Simulation summary

compound & space group & case & method & linear thermal expansion at 300 K in dynamics under a universal potential [10⁻⁶/K] \\
\hline
YZrSi$_{2}$ & P2$_{1}$/m, No. 11 & temperature: 1200 & PET-MAD, by classical dynamics at 300 K & 10.7 \\